Computed values

otherwise H-covered AlN(0001), reaction GaCl3(g) + NH2* → NH(GaCl2)* + HCl(g) (exchange with a surface group; the two bonds swap partners) at a surface Al atom, H on three top atoms in four, a neighbouring Al bears H, 1.00 nm² cell by HSE06-D3(BJ)//r2SCAN+rVV10 (remark: not checked against measurements; a higher saddle may lie on the way; a lower path may exist; no saddle was found; the surface rearranged as it relaxed) => activation barrier relative to the start of the reaction pathway 3.25 eV
clean GaAs(001)-c(4×4)α, reaction Ga(C2H5)3(g) → Ga(C2H5)2* + C2H5* (dissociative adsorption; Ga(C2H5)2 goes to the As atom and C2H5 to the Ga atom) at the two atoms of one dimer (bare Ga and bare As), the dimer is the middle one of its block, 1.28 nm² cell by r2SCAN+rVV10 (remark: this method missed its lab check on barriers; no saddle was found; the barrier from the intact adsorbed state is unknown) => activation barrier relative to the start of the reaction pathway 0.00 eV
4H-carborundum, interstitial Mo, 4H polytype, charge +2, spin 1, about Cs symmetry, nucleus: C with 4 Si at 1.85 to 2.04 Å and 1 Mo at 2.17 Å, 2.17 Å from the atom with the most spin, mean of 2 alike by hybrid DFT (HSE06) (remark: the ground state is unsure) => smallest-magnitude principal component of the carbon-13 HFC tensor -3.52 MHz, ¹³C hyperfine tensor eigenvalue with the second-largest absolute value -4.37 MHz, largest-magnitude principal value of the ¹³C hyperfine tensor 9.59 MHz, core-polarization contribution to the ¹³C isotropic hyperfine coupling constant -5.34 MHz
monoclinic gallium sesquioxide, Zn dopant on a Ga site next to a Fe dopant on a Ga site, charge +2, spin 3, on the Ga site with 4 O at a mean 1.84 Å and the Ga site with 6 O at a mean 2.00 Å, about C1 symmetry, nucleus: Ga with 4 O at 1.82 to 1.87 Å, 6.59 Å from the atom with the most spin by DD-PBE0 on HSE06 geometries (remark: the ground state is unsure) => C_Q(⁶⁹Ga) -24.2 MHz, Voronoi spin population of the atom -0.006 electrons